Calculated properties

We ran LDA on the (11-20) surface of Na2ScO6I in R-3 (11.0 Å film) and found that its ionization potential (IP) is 6.56 eV.
We ran rev-vdW-DF2+SOC on the (110) SrV3O8 surface in C2/m (thickness t = 4.7 Å) and found that its ionization potential (IP) is 5.78 eV.
We ran rVV10 on a 2D slab of Hf2Se3Te in Pm (2 ML) and found that its ionization potential (IP) is 5.08 eV.
We ran LDA on the (010) surface of K2AuAgO4 in Amm2 (6.4 Å film) and found that its ionization potential (IP) is 4.07 eV.
When a slab model of the (010) surface of MgCdS2 (ca. 13 Å thick, outermost magnesium exchanged for zinc) is calculated with HISS, the ionization potential (IP) is 6.08 eV.
We ran MS1 on the (010) K5H3F2 surface in C2/m (thickness t = 7.7 Å) and found that its ionization potential (IP) is 3.66 eV.
We ran HSEsol on the (100) potassium manganese fluoride surface in P21/m (thickness t = 8.8 Å) (remark: not the ground state) and found that its ionization potential (IP) is 5.57 eV.
When the (100) In3Al2Sb5 surface in I-4m2 (thickness t = 4.5 Å) is calculated with r2SCAN+D3(BJ), the ionization potential (IP) is 4.99 eV.
When the (100) surface of RbPO3 in P21/c (11.9 Å film) is calculated with PBEsol+D3(BJ), the ionization potential (IP) is 6.11 eV.
When the (100) surface of SrSnS2 in P21/m (4.2 Å film) is calculated with HISS, the ionization potential (IP) is 5.02 eV.
We ran r2SCAN on the (100) surface of KAg2PSe4 in I-42m (13.7 Å film) and found that its ionization potential (IP) is 4.75 eV.
When a 2D slab of PH4I in P4/nmm (3 ML) is calculated with r2SCAN+D4, the ionization potential (IP) is 6.90 eV.
We ran TASK on the (11-20) surface of RbAu3Si in R3m (6.8 Å film) and found that its ionization potential (IP) is 3.38 eV.
When a 2D slab of nickel perrhenate in P-3m1 (2 ML) is calculated with LAK, the ionization potential (IP) is 8.19 eV.
We ran PBEsol on the (100) Cs2CuMnCl6 surface in I4/mmm (thickness t = 7.2 Å) and found that its ionization potential (IP) is 5.60 eV.
When a 2D slab of ZrSn2S2Se4 in C2/m (2 ML) is calculated with r2SCAN+D3(BJ), the ionization potential (IP) is 6.23 eV.